Formula & Space group & Case & Theory & Remark & Result \\
\hline
Ti$_4$CrC$_5$ & R-3m & -0.5% biaxial strain in the (0001) plane & PBE & - & net magnetic moment μ 0.02 μ_B/atom \\
Cd$_2$SnZnO$_4$ & Pmm2 & -1.5% uniaxial strain along [001] & LDA & - & volume per atom 14.9 Å^3/atom \\
GaS & - & two-dimensional (2D) nanosheet & r2SCAN+SOC & - & lowest zone-centre optic mode frequency (negative when imaginary) 73.76 cm^-1 \\
TaMoS$_2$Se$_2$ & - & two-dimensional (2D) nanosheet & PBEsol & doubtful & WF 5.61 eV \\